Computed values

crystal; system; theory; remark; mean absolute C_Q(⁶⁷Zn) (all sites) [MHz]; average absolute nuclear quadrupole coupling constant (C_Q) of ⁶⁷Zn for the 19 sites with 4-fold oxygen coordination [MHz]; average absolute nuclear quadrupole coupling constant (C_Q) of ⁶⁷Zn for the 4 sites with 5-fold oxygen coordination [MHz]
a-InGaZnO4 model prepared by cooling at 270 K/ps; 24 Zn atoms, quenched, defect-free, sample ID 6; r²SCAN with semicore states; "such values missed their lab check; a learned potential made the glass"; 25.7; 24.9; 22.9